| Compound | Symmetry | Case | experimental value | Method | Electron affinity (EA) [eV] |
|---|---|---|---|---|---|
| wurtzite AlSb | P63mc | (11-20) surface, 6.5 Å film | AlSb (zincblende, F-43m): electron affinity 3.65 eV | PBE+D3 | 4.41 |
| orthorhombic HgMn2S3(100) surface | Imm2 | thickness t = 8.1 Å | - | revPBE | 4.09 |